compound	case	functional	remark	C_Q(¹⁷O) [MHz]
a-InGaZnO4	O atom (bonded to 1 In and 2 Ga; 2.32 Å from the defect) at interstitial H (charge +1; as a hydroxyl; nearest metals Ga at 2.4 Å, Zn at 2.5 Å, Zn at 2.7 Å, Zn at 2.8 Å and Ga at 3.0 Å)	HSE06 on r²SCAN geometries	such values missed their lab check; a learned potential made the glass	5.58